[r2SCAN+rVV10] monoclinic In6PAs5 (No. 8) (remark: doubtful: it includes the strain energy of another functional's geometry): formation enthalpy = -0.35 eV atom⁻¹
[DFT-PBE] monoclinic MgCdZn2O4 (No. 8), biaxial ε∥ = +1%, (001) plane: unit-cell edge length a = 12.39 Å, lattice constant b = 3.405 Å, c-axis length = 5.800 Å, density = 5.101 g cm⁻³, average nearest-neighbor distance ⟨dNN⟩ = 2.026 Å, shortest bond length from Cd to its first coordination sphere = 2.176 Å
[PBE+D3(BJ)] orthorhombic AlB7N8 (No. 44), at 3 GPa: unit-cell edge length a = 2.569 Å, lattice constant b = 24.28 Å, c-axis length = 4.519 Å, density = 2.529 g cm⁻³, average nearest-neighbor distance ⟨dNN⟩ = 1.473 Å, shortest bond length from B to its first coordination sphere = 1.328 Å
[DFT-PBE] trigonal InGaAlN3 (No. 156): elastic constant C33 = 340.0 GPa, elastic constant C44 = 66.40 GPa, VRH Poisson's ratio = 0.277, empirically predicted hardness HV = 12.28 GPa, polycrystalline longitudinal elastic wave velocity vl = 6.922 km s⁻¹, S-wave velocity of the polycrystalline material = 3.845 km s⁻¹
[DFT (r2SCAN)] Mg2Pt (P6222): volume = 18.7 A^3/atom
[DFT-PBEsol] orthorhombic Cd2MgS2Se (No. 44): calculated electronic band gap = 1.48 eV
[DFT (r2SCAN)] trigonal ordered Sc0.625Al0.375N (No. 156): volume = 12.2 A^3/atom
[DFT-PBE] orthorhombic Pb8S2Se3Te3 (No. 25), +1% [001] uniaxial strain (remark: doubtful): me* = 1.19 mₑ